Simulation summary

Task: estimate the r²SCAN result for Nb₇C₂ in P1̄, No. 2.
Answer: volume 16 Å³ per atom